Computed values

PtTeSe/HfNCl vdW heterojunction; r2SCAN+rVV10 with HSE06 band edges (remark: this method failed a lab check: barrier for holes); valence band lineup (HfNCl measured from PtTeSe): -1.80 eV
film of Li3TaO4(001) on orthorhombic SrZrO3(010); r2SCAN+rVV10; work of separation: 2.21 J/m²; minimum atom–atom distance between film and substrate: 2.00 Å; interface dipole potential: 0.578 eV